monoclinic HfO<sub>2</sub>, substitutional P on the O site, charge 0, spin 1/2, on the O site with 3 Hf at a mean 2.08 Å, about C1 symmetry, nucleus: Hf with 6 O at 2.06 to 2.28 Å and 1 P at 2.45 Å, 2.45 Å from the atom with the most spin; HSE06 (remark: this charge is never the stable one; the isotropic part lacks core polarization); isotropic ¹⁷⁷Hf hyperfine coupling a 75.6 MHz; axial ¹⁷⁷Hf hyperfine coupling b (A∥ = a + 2b) 7.35 MHz